First-principles data

| Crystal | Space group | Functional | E<sub>form</sub> [eV per atom] |
|---|---|---|---|
| MgZn<sub>2</sub>Hg<sub>3</sub>Se<sub>4</sub>Te<sub>2</sub> | No. 8 | r²SCAN | -0.58 |
| NbIr<sub>2</sub> | No. 139 | rMS-RPBEl | -0.15 |